Calculated properties

| Compound | Space group | System | Functional | Strain energy [meV per atom] | Uniaxial stress σ (positive in tension) [GPa] |
|---|---|---|---|---|---|
| tetragonal Lu2PdAg | P4/mmm | +1.5% axial strain in the [110] direction | HSE06 | 1.305 | 1.392 |
| cubic TiNi2 | Fd-3m | +0.8% axial strain in the [001] direction | PET-OMAD-S (machine-learned potential) | 0.402 | 1.373 |